1. hexagonal tantalum nitride TaN (P-6m2, hexagonal), substrate-free layer, 1.3 nm thick, parallel to the (0001) plane, 9-atomic-layer slab, Ta termination on both surfaces, 300 K, current ∥ [1-100]: PBEsol + non-self-consistent spin-orbit coupling on rescaled r²SCAN geometries (remark: not checked against measurements; functionals differ widely on its moments) ballistic conductance per unit width 8.09 G₀/nm, Sharvin conductance per unit cross section G_Sh/A 0.485 ×10¹⁵ S/m², area-normalized ballistic conductance relative to bulk 25.6, electrical conductivity normalized to the bulk value for the same constant relaxation time 25.2
2. WC (P-6m2), free-standing 0.73 nm thick (11-20) film, 5 atomic layers, 300 K, current along [0001]: r²SCAN (remark: not checked against measurements; magnetic here, unlike the bulk, perhaps spuriously; functionals differ widely on its moments) ballistic electrical conductance per unit width with a rigid -0.2 eV shift of the Fermi level 5.53 G₀/nm, ballistic electrical conductance per unit width with a rigid -0.1 eV shift of the Fermi level 5.35 G₀/nm, ballistic electrical conductance per unit width with a rigid +0.1 eV shift of the Fermi level 5.52 G₀/nm, ballistic electrical conductance per unit width with a rigid +0.2 eV shift of the Fermi level 5.96 G₀/nm
3. hexagonal Ru (P6_3/mmc, hexagonal), substrate-free layer, 2.99 nm thick, parallel to the (0001) plane, number of atomic layers: 14, T: 300 K, transport axis: [11-20]: PBEsol + non-self-consistent spin-orbit coupling on rescaled r²SCAN geometries (remark: not checked against measurements) ballistic conductance per unit width 57.5 G₀/nm, Sharvin conductance per unit cross section G_Sh/A 1.50 ×10¹⁵ S/m², area-normalized ballistic conductance relative to bulk 1.03, electrical conductivity normalized to the bulk value for the same constant relaxation time 0.924
4. cubic Mo (Im-3m, cubic), substrate-free layer, 1.1 nm thick, parallel to the (100) plane, thickness: 7 atomic layers, top-side adsorbate: ordered Cl at 10.1 atoms/nm², temperature: 300 K, transport direction: [001]: r²SCAN (remark: not checked against measurements; its moments are unsure; the adsorbed atoms are so close that they probably repel and overlap; a lower magnetic state may have been missed) ballistic electrical conductance per unit width with a rigid -0.2 eV shift of the Fermi level 11.6 G₀/nm, ballistic electrical conductance per unit width with a rigid -0.1 eV shift of the Fermi level 12.1 G₀/nm, ballistic electrical conductance per unit width with a rigid +0.1 eV shift of the Fermi level 13.2 G₀/nm, ballistic electrical conductance per unit width with a rigid +0.2 eV shift of the Fermi level 13.5 G₀/nm